{"formula": "CsRbAuI (cesium rubidium gold iodide)", "sg": "No. 160", "xc": "r2SCAN+rVV10", "calculated lowest direct energy gap with spin–orbit effects [eV]": 3.19}
{"formula": "Tl2Pb2US6", "sg": "C2/m", "xc": "r2SCAN+rVV10", "calculated lowest direct energy gap with spin–orbit effects [eV]": 0.98}
{"formula": "uranyl pyrovanadate (U2V2O11)", "sg": "No. 14", "xc": "r²SCAN", "calculated lowest direct energy gap with spin–orbit effects [eV]": 2.13}
{"formula": "KAcHfO4 (potassium actinium hafnium oxide)", "sg": "No. 107", "xc": "r²SCAN", "calculated lowest direct energy gap with spin–orbit effects [eV]": 4.28}
{"formula": "C10H8Cl2I2N2Pt", "sg": "No. 15", "xc": "r2SCAN+rVV10", "calculated lowest direct energy gap with spin–orbit effects [eV]": 2.40}
{"formula": "CsNaRe2O8", "sg": "P-3m1", "xc": "r²SCAN", "calculated lowest direct energy gap with spin–orbit effects [eV]": 4.92}
{"formula": "CsAc(TeO3)2", "sg": "No. 15", "xc": "r²SCAN", "calculated lowest direct energy gap with spin–orbit effects [eV]": 3.83}
{"formula": "SrInPaO5 (strontium indium protactinium oxide)", "sg": "No. 15", "xc": "r²SCAN", "calculated lowest direct energy gap with spin–orbit effects [eV]": 3.20}
{"formula": "TlAg2ScF6 (thallium silver scandium fluoride)", "sg": "No. 148", "xc": "r²SCAN", "calculated lowest direct energy gap with spin–orbit effects [eV]": 3.60}
{"formula": "Rb2CaTa2O7 (rubidium calcium tantalum oxide)", "sg": "No. 139", "xc": "r²SCAN", "calculated lowest direct energy gap with spin–orbit effects [eV]": 3.06}
{"formula": "Rb2AuGaCl6 (rubidium gold gallium chloride)", "sg": "No. 1", "xc": "r2SCAN+rVV10", "calculated lowest direct energy gap with spin–orbit effects [eV]": 3.70}
{"formula": "Ga3AsTeSe2", "sg": "No. 8", "xc": "r2SCAN+rVV10", "calculated lowest direct energy gap with spin–orbit effects [eV]": 0.40}
{"formula": "Nb-Ru-Cu-Sn compound NbRuCuSn", "sg": "No. 216", "xc": "r²SCAN", "calculated lowest direct energy gap with spin–orbit effects [eV]": 0.99}
{"formula": "RbTlPbF4", "sg": "I4mm", "xc": "r²SCAN", "calculated lowest direct energy gap with spin–orbit effects [eV]": 3.59}
{"formula": "Cs2AgAuBr2Cl4", "sg": "No. 139", "xc": "r2SCAN+rVV10", "calculated lowest direct energy gap with spin–orbit effects [eV]": 0.59}
{"formula": "Ti-Pt-Bi compound Ti3Pt4Bi4", "sg": "No. 121", "xc": "r²SCAN", "calculated lowest direct energy gap with spin–orbit effects [eV]": 0.95}
{"formula": "LiAcCl4 (lithium actinium chloride)", "sg": "No. 88", "xc": "r2SCAN+rVV10", "calculated lowest direct energy gap with spin–orbit effects [eV]": 6.10}
{"formula": "KUVO6", "sg": "P21/c", "xc": "r²SCAN", "calculated lowest direct energy gap with spin–orbit effects [eV]": 2.01}
{"formula": "NaTlI2 (sodium thallium iodide)", "sg": "No. 166", "xc": "r2SCAN+rVV10", "calculated lowest direct energy gap with spin–orbit effects [eV]": 2.81}
{"formula": "barium tin tetrafluoride (BaSnF4)", "sg": "No. 38", "xc": "r²SCAN", "calculated lowest direct energy gap with spin–orbit effects [eV]": 4.62}
{"formula": "AuInO2 (gold indium oxide)", "sg": "No. 166", "xc": "r²SCAN", "calculated lowest direct energy gap with spin–orbit effects [eV]": 1.18}
{"formula": "LaTeCl", "sg": "No. 62", "xc": "r2SCAN+rVV10", "calculated lowest direct energy gap with spin–orbit effects [eV]": 1.01}
{"formula": "FePtSb6 (iron platinum antimonide)", "sg": "No. 12", "xc": "r2SCAN+rVV10", "calculated lowest direct energy gap with spin–orbit effects [eV]": 0.29}
{"formula": "Ag5ICl8", "sg": "I-4m2", "xc": "r2SCAN+rVV10", "calculated lowest direct energy gap with spin–orbit effects [eV]": 1.27}